* zinc-blende GaP (space group F-43m), vacancy of Ga, net spin 1 μB at charge -2 and 0 μB at charge -3: HSE06 (-2/-3) charge transition level above the VBM 1.12 eV, (-2/-3) charge transition level below the CBM 1.14 eV
* V2N (vanadium nitride) (space group No. 162), Zn diffusion via vacancies, on V's site, paired with a vacancy of V: PBEsol on r²SCAN geometries (remark: not checked against measurements; a structure wasn't relaxed in its final electronic state) vacancy–solute binding energy, positive for attraction 0.19 eV
* 4H-SiC (space group P63mc), B on Si's site next to Ga on Si's site, 4H polytype, charge -1, spin 1/2, on the hexagonal site of Si and the hexagonal site of Si, about C1 symmetry, nucleus: Si with 4 C at 1.88 to 1.90 Å, 1.89 Å from the atom with the most spin: HSE06 (remark: the isotropic part lacks core polarization) ²⁹Si Fermi contact term 21.0 MHz, ²⁹Si anisotropic hyperfine parameter b (with A∥ = a + 2b) 0.44 MHz
* amorphous InGaZnO4 with a surface OH density of 6.9 nm⁻², band of the symmetric Si-Cl stretch of Cl bonded to Si (mixed with the skeletal bend at Si bonded to Cl, two O and Si; one mode per cell) at the reacting site after the step O-H* + O-Si(SiCl3)Cl2* → (O)2Si(SiCl3)Cl* + HCl (earlier: Si2Cl6 binds at O-H and loses Cl as HCl; SiCl3 = trichlorosilyl), 1.2 nm² cell: r²SCAN+rVV10 (remark: one small patch, and a learned potential made the glass; the product may have lower forms) average length of the stretching bonds 2.048 angstrom, Cartesian spring constant between the bonded atoms along the internuclear axis 14.9 eV/Å²